According to DFT (r2SCAN), triclinic Li$_{4}$CaGd$_{4}$Mg$_{3}$Si$_{4}$O$_{16}$F$_{8}$ (P1) has a formation energy of -3.43 eV/atom. At the DFT (r2SCAN) level, tetragonal V$_{6}$CrHg$_{2}$ (I4/mmm) shows a formation energy of 0.08 eV/atom. At the DFT (r2SCAN) level, orthorhombic Sc$_{12}$Co$_{2}$IrSnSi$_{2}$ (Immm) shows a formation energy of -0.58 eV/atom. At the hybrid DFT (HSE06) level, Ba7Al12O25 (R3m) shows a formation energy of -3.08 eV/atom. At the r2SCAN+rVV10 level, orthorhombic Cs$_{3}$BC$_{7}$ (C222$_{1}$) shows a formation energy of -0.10 eV/atom. At the DFT (r2SCAN) level, BaBeSi (P4/nmm) shows a formation energy of -0.21 eV/atom. At the r2SCAN+rVV10 level, trigonal Tl$_{3}$Si$_{26}$ (P$\bar{3}$m1) shows a formation energy of 0.04 eV/atom. According to DFT (r2SCAN), monoclinic Si$_{3}$O$_{6}$S (P2$_{1}$) has a formation energy of -2.70 eV/atom. According to hybrid DFT (HSE06), orthorhombic Tl$_{3}$AsO$_{4}$ (Pmn2$_{1}$) has a formation energy of -1.03 eV/atom. According to r2SCAN+rVV10, tetragonal RbHgI$_{3}$ (P4/mmm) has a formation energy of -0.88 eV/atom. At the DFT (r2SCAN) level, trigonal Re$_{3}$ON (P$\bar{3}$m1) shows a formation energy of -0.51 eV/atom. According to r2SCAN+rVV10, rhombohedral AuIn$_{31}$P$_{31}$I (R3m) has a formation energy of -0.33 eV/atom. According to DFT (r2SCAN), tetragonal TiGa$_{2}$Ge (I4/mmm) has a formation energy of -0.28 eV/atom. At the r2SCAN+rVV10 level, rhombohedral Tl$_{2}$Ba$_{2}$O$_{3}$ (R$\bar{3}$m) shows a formation energy of -1.91 eV/atom. According to DFT (r2SCAN), ScMo26 (Im-3m) has a formation energy of 0.00 eV/atom. At the DFT (r2SCAN) level, orthorhombic Zr$_{3}$Ge$_{5}$ (Cmcm) shows a formation energy of -0.68 eV/atom. According to r2SCAN+rVV10, monoclinic SrCaMgGeSiO$_{7}$ (P2$_{1}$) has a formation energy of -2.96 eV/atom. According to DFT (r2SCAN), Ir2TiGe (Fm-3m) has a formation energy of -0.46 eV/atom. At the DFT (r2SCAN) level, trigonal B$_{6}$AsN$_{4}$ (P3) shows a formation energy of -0.95 eV/atom. At the DFT (r2SCAN) level, orthorhombic Sc$_{3}$B$_{5}$O$_{12}$ (Pmna) shows a formation energy of -3.10 eV/atom. According to DFT (r2SCAN), tetragonal Mo$_{13}$As$_{2}$ (I4/mmm) has a formation energy of -0.01 eV/atom. At the B3LYP level, triclinic K$_{23}$In(CN$_{2}$)$_{12}$ (P1) shows a formation energy of -0.50 eV/atom. At the r2SCAN+rVV10 level, Mg3Sc6Hf2Te16 (C2/m) shows a formation energy of -1.24 eV/atom. According to DFT (r2SCAN), cubic Cs$_{2}$Mg$_{2}$(SO$_{4}$)$_{3}$ (P2$_{1}$3) has a formation energy of -2.11 eV/atom.